First-principles data

beta-Ga₂O₃, titanium substitutional on gallium (TiGa), charge 0, spin 1/2, on the Ga site with 6 O at a mean 2.00 Å, about Cs symmetry, nucleus: Ti with 6 O at 1.96 to 2.14 Å, part of the defect and with the most spin
functional: PBEsol on HSE06 geometries
remark: transition-metal guests' couplings missed their lab check; the orbital term is left out, and may be large
axial ⁴⁷Ti hyperfine coupling b (A∥ = a + 2b): 12.0 MHz

baddeleyite (ZrO₂), fluorine–titanium defect pair (Fᵢ–Ti_Zr), charge -2, spin 1/2, about C1 symmetry, nucleus: Ti with 7 O at 1.97 to 2.44 Å, part of the defect and with the most spin
functional: HSE06 hybrid DFT
remark: transition-metal guests' couplings missed their lab check; the orbital term is left out, and may be large
axial ⁴⁷Ti hyperfine coupling b (A∥ = a + 2b): 16.0 MHz

m-HfO₂, titanium–lutetium defect pair (TiHf–LuHf), charge +1, spin 1, about C1 symmetry, nucleus: Ti with 7 O at 1.82 to 2.22 Å, part of the defect, 2.08 Å from the atom with the most spin
functional: PBEsol on HSE06 geometries
remark: transition-metal guests' couplings missed their lab check; the orbital term is left out, and may be large
axial ⁴⁷Ti hyperfine coupling b (A∥ = a + 2b): -0.07 MHz

w-AlN, titanium–sulfur defect pair (TiAl–SN), charge 0, spin 1, about C3v symmetry, nucleus: Ti with 4 N at 2.04 to 2.42 Å and 1 S at 2.35 Å, part of the defect and with the most spin
functional: DD-PBE0 on HSE06 geometries
remark: transition-metal guests' couplings missed their lab check; the orbital term is left out, and may be large
axial ⁴⁷Ti hyperfine coupling b (A∥ = a + 2b): -6.13 MHz

4H-SiC [P6₃mc], titanium–beryllium defect pair (TiSi–BeSi), 4H polytype, charge 0, spin 1, on the hexagonal site of Si and the quasi-cubic site of Si, about Cs symmetry, nucleus: Ti with 4 C at 1.99 to 2.06 Å, part of the defect, 4.33 Å from the atom with the most spin
functional: PBEsol on HSE06 geometries
remark: transition-metal guests' couplings missed their lab check; the orbital term is left out, and may be large
axial ⁴⁷Ti hyperfine coupling b (A∥ = a + 2b): -1.52 MHz

rutile (TiO₂), tantalum substitutional on titanium (TaTi), charge 0, spin 1/2, about C2v symmetry, nucleus: Ti with 6 O at 1.86 to 2.03 Å, 2.86 Å from the atom with the most spin, the higher in isotropic coupling's size of 2 such
functional: r²SCAN on HSE06 geometries
remark: hardly checked against measurements for such a metal; the defect's images may have set the spin's place; the orbital term is left out, and may be large; in a test radical the isotropic part was over 25% off the all-electron value
axial ⁴⁷Ti hyperfine coupling b (A∥ = a + 2b): -1.51 MHz